{"formula": "Sr2Nb5O9(001)/FeCo(110) interface", "xc": "r2SCAN+rVV10", "interface separation energy [J/m²]": 1.84, "closest atomic contact across the interface [Å]": 2.25, "Φ(film) − Φ(substrate) [eV]": -2.16}
{"formula": "Ni3Ir in contact with a-ZrO2", "xc": "r2SCAN with HSE06 band edges", "remark": "a learned potential made the glass; doubtful", "Schottky barrier to the valence band [eV]": 3.44}
{"formula": "monolayer WSe2 stacked on monolayer W0.75Mo0.25S2", "xc": "HSE06 with r2SCAN's spin-orbit shift", "calculated energy gap of the bottom layer [eV]": 2.05, "calculated energy gap of the top layer [eV]": 1.72}
{"formula": "PbS(110)/BaBiO3(10-1) heterostructure", "xc": "r2SCAN+rVV10 with HSE06 band edges", "valence band offset of the film with respect to the substrate [eV]": 0.733, "conduction band offset of the film with respect to the substrate [eV]": 0.588}
{"formula": "LaOCl on PbI2", "xc": "r2SCAN+rVV10 with HSE06 band edges", "conduction band offset of the top layer with respect to the bottom layer [eV]": 2.10}
{"formula": "R-3m Sb2Te3(0001) on P-3m1 SrZn2As2(0001), fit 2", "xc": "r2SCAN+rVV10 with HSE06 band edges", "valence band offset of the film with respect to the substrate [eV]": -0.385, "conduction band offset of the film with respect to the substrate [eV]": -1.26}
{"formula": "Fe3Al", "sg": "Fm-3m", "case": "(100) surface", "xc": "r²SCAN", "surface energy [J/m²]": 2.2}
{"formula": "ε-GaSe(0001)/Er2O2Se(0001) heterostructure", "xc": "r2SCAN+rVV10 with HSE06 band edges", "remark": "4f levels left out", "valence band offset of the film with respect to the substrate [eV]": -1.05, "conduction band offset of the film with respect to the substrate [eV]": -2.25}
{"formula": "MgB4(100)/Ge2Sb2Te5(0001) heterostructure", "xc": "r2SCAN+rVV10 with HSE06 band edges", "valence band offset of the film with respect to the substrate [eV]": 0.859, "conduction band offset of the film with respect to the substrate [eV]": 1.20}
{"formula": "a-Al0.8Si0.2O1.37N0.15/GaN interface", "xc": "r²SCAN", "remark": "a learned potential made the glass", "dielectric film density [g/cc]": 2.65, "electronic dielectric constant of the gate insulator": 2.60}
{"formula": "Hf2CN", "sg": "R-3m", "xc": "r²SCAN", "volume [Å^3/atom]": 12}
{"formula": "Fm-3m Ag(110) on I222 Ag2BaSnSe4(001), fit 2", "xc": "r2SCAN+rVV10", "remark": "this method failed a lab check: work of separation", "interface separation energy [J/m²]": 0.997}
{"formula": "Cu(110) on an YNiSb(110) substrate", "xc": "r2SCAN+rVV10 with HSE06 band edges", "remark": "this method failed a lab check: a barrier's change between two metals on one substrate", "Schottky barrier to the conduction band [eV]": 0.262, "Schottky barrier to the valence band [eV]": 0.139}
{"formula": "TaON(11-1)/monoclinic HfO2(11-1) heterostructure", "xc": "r2SCAN+rVV10 with HSE06 band edges", "valence band offset of the film with respect to the substrate [eV]": 1.08, "conduction band offset of the film with respect to the substrate [eV]": -1.51}
{"formula": "P63/mmc Er(10-10) on Cmc21 WP2(010)", "xc": "r2SCAN+rVV10", "interface separation energy [J/m²]": 3.16, "closest atomic contact across the interface [Å]": 2.56, "Φ(film) − Φ(substrate) [eV]": -1.48}
{"formula": "Ca2Ta2O7(110)/rhombohedral GeTe(11-20) interface", "xc": "r2SCAN+rVV10", "interface separation energy [J/m²]": 0.429, "closest atomic contact across the interface [Å]": 1.90, "dipole potential step across the interface [eV]": -0.681}